Calculated properties

We ran hybrid DFT (HSE06) on ordered Cd$_{0.5}$Zn$_{0.5}$Se (Pmc2$_1$) and found that its m$_e$* is 0.12 mₑ. When ScRhGaAl$_4$ (P4/mmm) is calculated with PET-OMat-S (machine-learned potential), the E$_{form}$ is -0.63 eV atom⁻¹. We ran PET-OMAD-S (machine-learned potential) on Pb$_4$Sn$_3$S$_6$Se (Cm) (+1% [010] uniaxial strain) and found that its volume per atom is 25.3 A^3/atom. When Mg$_4$PdCu$_2$ (R$\bar{3}$m) is calculated with DFT (r2SCAN), the volume per atom is 17.2 A^3/atom. When Ti$_2$Ni$_4$CdGa (P4/mmm) is calculated with PET-OMat-S (machine-learned potential), the volume per atom is 13.6 A^3/atom. When KCO$_2$H (Cmcm) is calculated with PET-OMat-S (machine-learned potential), the volume per atom is 14.8 A^3/atom. When Sc$_5$Cu$_4$Al (P4/mmm) is calculated with PET-OMat-S (machine-learned potential), the modulus of rigidity (Hill average) is 37.63 GPa, the Hill Young's modulus E$_H$ is 98.16 GPa, the c$_{11}$ is 115.4 GPa, the c$_{12}$ is 64.31 GPa, the c$_{13}$ is 71.84 GPa and the c$_{33}$ is 105.1 GPa. When Nd$_2$MnIr$_4$As$_3$ (P$\bar{4}$m2) is calculated with DFT-PBEsol, the E$_{form}$ is -0.65 eV atom⁻¹. We ran hybrid DFT (HSE06) on Cs$_2$InCl$_5$ (P4/mmm) (-1% [100] uniaxial strain) (remark: doubtful) and found that its hole conductivity effective mass (directional harmonic mean) is 1.839 mₑ. When LaRu4Sb12 (Im-3) (+0.75% uniaxial strain along [001]) is calculated with PET-OMAD-S (machine-learned potential), the volume per atom is 23.5 A^3/atom. When AlB$_4$N$_5$ (I$\bar{4}$) (-1.5% [001] uniaxial strain) is calculated with hybrid DFT (HSE06) (remark: doubtful), the m$_e$* is 0.44 mₑ. We ran DFT (r2SCAN) on CdHg3STe3 (Pmm2) and found that its D$_{calc}$ is 7.141 g cm⁻³, its mean nearest-neighbour distance is 2.714 Å, its a-axis length is 4.530 Å, its lattice parameter b is 9.075 Å, its cell length c is 6.386 Å and its ⟨d$_{NN}$⟩ (Cd site, 4-fold coordination) is 2.727 Å. We ran DFT (r2SCAN) on Mg$_4$SiGeO$_8$ (F$\bar{4}$3m) and found that its theoretical minimum direct band gap is 4.779 eV. When Sr2Sn2Bi (Cmmm) is calculated with MACE-MPA-0 (machine-learned potential), the volume per atom is 34.2 A^3/atom. We ran DFT-PBEsol on CsZnBiBr$_6$ (P$\bar{3}$1c) and found that its E$_{form}$ is -1.15 eV atom⁻¹. We ran AM05 on SnZnSSe (P2/m) and found that its volume per atom is 21.4 A^3/atom.